HfZrSn₂S₈ (space group No. 21) by DFT (PBEsol) (remark: doubtful: the cell and its end members may not have kept one structure) -> energy of mixing ΔE_mix (reference states: ZrSnS₄ and HfSnS₄, both in space group I-4m2) -0.253 meV atom⁻¹